Simulation summary

Calculations on Ti2Ni3Si4 (Cmce) with PET-OMat-S (machine-learned potential) yield a volume of 13 Å³ per atom.
With r2SCAN+D3(BJ), we obtain for S5Se5Ta2W3 (Cm, no. 8) a density of states within about 0.4 eV of the Fermi level of 0.222 states/eV per atom.
With LDA+SOC, we obtain for a (110)-oriented surface of scandium zirconium phosphide (ScZrP2) (P4/mmm, no. 123) (10.5 Å thick layer) a density of states within about 0.2 eV of the Fermi level of 0.295 states/eV per atom.
Calculations on Cd4HgS4Se (R3m, no. 160) with PBEsol yield a lowest optical phonon at the zone centre (negative if imaginary) of 21.98 cm⁻¹.
Calculations on a palladium atom occupying a molybdenum lattice site in α-B2Mo (6.25% Pd-doped) with r²SCAN yield a density of states within about 0.4 eV of the Fermi level of 0.428 states/eV per atom.
With HSE06, we obtain for Li3Na2O5Sb (Cm, no. 8) a mean distance from Li to its 4 nearest neighbours of 2.101 Å and a mean distance from Na to its 4 nearest neighbours of 2.197 Å.
With r²SCAN, we obtain for intermetallic FeCoNi3 (I4mm, no. 107) a net moment of 1.4 μB per atom.
Calculations on a neutral technetium interstitial in cobalt technetium chloride (CoTcCl6) (P-31m, no. 162) (supercell size: 24 atoms, reference: pure elements) with r2SCAN+rVV10 (remark: doubtful) yield a defect formation energy of 1.1 eV.